DFT results

Q: What does DFT-PBEsol give for tetragonal (P42/nmc) HfO2 with Gd on 12.5% of the cation sites, Si on 6.25% of the cation sites and compensating vacancies on 3.12% of the O sites (stress-free, one quasi-random Hf26Gd4Si2O62 cell) (remark: not checked against measurements; the tetragonal cell is distorted, and is tetragonal only on average)?
A: The ε_∞ (mean) is 4.92.

Task: estimate the DFT-r2SCAN result for tetragonal (P42/nmc) Hf0.5Zr0.5O2 with Y on 6.25% of the cation sites and Ta on 6.25% of the cation sites (clamped to the polar phase's (001) plane at -2% biaxial strain, in its own lowest orientation, one quasi-random Hf14Zr14Y2Ta2O64 cell) (remark: not checked against measurements; the tetragonal cell is distorted, and is tetragonal only on average).
Answer: ε_∞ (mean) 4.80

Q: What does r2SCAN+rVV10 give for Hf₀.₅Zr₀.₅O₂ in the tetragonal P42/nmc phase with 6.25% titanium substitution on the cation sublattice (-2% biaxial strain relative to the polar phase's (001) plane, lowest-energy orientation for this phase, one Hf₁₅Zr₁₅Ti₂O₆₄ SQS cell) (remark: not checked against measurements)?
A: The ε_∞ (mean) is 5.04.

Task: estimate the DFT-PBEsol result for t-phase HfO₂ (space group P42/nmc) with 3.12 cation% La and 3.12 cation% Nb (σ = 0, single SQS configuration, Hf₃₀LaNbO₆₄) (remark: not checked against measurements; the tetragonal cell is distorted, and is tetragonal only on average).
Answer: ε_∞ (mean) 5.15

Task: estimate the r2SCAN+rVV10 result for t-phase ZrO₂ (space group P42/nmc) with 12.5 cation% Lu and 12.5 cation% Ta (σ = 0, single SQS configuration, Zr₂₄Lu₄Ta₄O₆₄) (remark: not checked against measurements).
Answer: ε_∞ (mean) 5.03

Task: estimate the DFT-PBEsol result for polar orthorhombic (Pca21) HfO2 with La on 6.25% of the cation sites and Mo on 3.12% of the cation sites (stress-free, one quasi-random Hf29La2MoO64 cell) (remark: not checked against measurements).
Answer: ε_∞ (mean) 5.28

Task: estimate the DFT-PBEsol result for P42/nmc-phase HfO₂ whose cation sites are 6.25% Sr and whose O sites are 3.12% vacant, the vacancies compensating the dopant (0% biaxial strain relative to the polar phase's (001) plane, lowest-energy orientation for this phase, one Hf₃₀Sr₂O₆₂ SQS cell) (remark: not checked against measurements; the tetragonal cell is distorted, and is tetragonal only on average).
Answer: ε_∞ (mean) 5.01

Task: estimate the r2SCAN+rVV10 result for tetragonal (P42/nmc) Hf0.5Zr0.5O2 with Yb on 12.5% of the cation sites and compensating vacancies on 3.12% of the O sites (stress-free, one quasi-random Hf14Zr14Yb4O62 cell) (remark: not checked against measurements; the tetragonal cell is distorted, and is tetragonal only on average).
Answer: ε_∞ (mean) 4.81

Task: estimate the DFT-HSE06 result for In/Nb co-substituted Pca2₁ HfO₂ (In on 3.12% of cation sites, Nb on 3.12% of cation sites) (σ = 0, single SQS configuration, Hf₃₀InNbO₆₄) (remark: not checked against measurements).
Answer: ε_∞ (mean) 4.46

Task: estimate the r2SCAN+rVV10 result for Mg-substituted m-phase Hf₀.₅Zr₀.₅O₂ (P21/c) with a Mg cation fraction of 9.38% and a compensating O-vacancy fraction of 4.69% (σ = 0, single SQS configuration, Zr₁₅Hf₁₄Mg₃O₆₁) (remark: not checked against measurements).
Answer: ε_∞ (mean) 4.51

Q: What does DFT (LDA) give for tetragonal (P42/nmc) ZrO2 with Al on 6.25% of the cation sites, Sc on 6.25% of the cation sites and compensating vacancies on 3.12% of the O sites (stress-free, one quasi-random Zr28Al2Sc2O62 cell) (remark: not checked against measurements; the tetragonal cell is distorted, and is tetragonal only on average)?
A: The ε_∞ (mean) is 5.34.

Task: estimate the DFT-r2SCAN result for vacancy-compensated Cd-doped Pca2₁ ZrO₂, Cd on 3.12% of cation sites and vacancies on 1.56% of O sites (σ = 0, single SQS configuration, Zr₃₁CdO₆₃) (remark: not checked against measurements).
Answer: ε_∞ (mean) 5.00

Q: What does DFT-PBEsol give for vacancy-compensated Zn-doped Pca2₁ Hf₀.₅Zr₀.₅O₂, Zn on 9.38% of cation sites and vacancies on 4.69% of O sites (σ = 0, single SQS configuration, Zr₁₅Hf₁₄Zn₃O₆₁) (remark: not checked against measurements)?
A: The ε_∞ (mean) is 5.21.

Task: estimate the DFT-PBEsol result for Lu/Ta co-substituted HfO₂ (monoclinic, P21/c) with cation fractions of 6.25% and 6.25%, respectively (σ = 0, single SQS configuration, Hf₂₈Lu₂Ta₂O₆₄) (remark: not checked against measurements).
Answer: ε_∞ (mean) 5.00

Task: estimate the DFT (LDA) result for tetragonal (P42/nmc) ZrO2 with Y on 3.12% of the cation sites and Ta on 3.12% of the cation sites (stress-free, one quasi-random Zr30YTaO64 cell) (remark: not checked against measurements).
Answer: ε_∞ (mean) 5.58

Task: estimate the DFT (LDA) result for vacancy-compensated La-doped Pca2₁ Hf₀.₅Zr₀.₅O₂, La on 6.25% of cation sites and vacancies on 1.56% of O sites (σ = 0, single SQS configuration, Hf₁₅Zr₁₅La₂O₆₃) (remark: not checked against measurements).
Answer: ε_∞ (mean) 5.29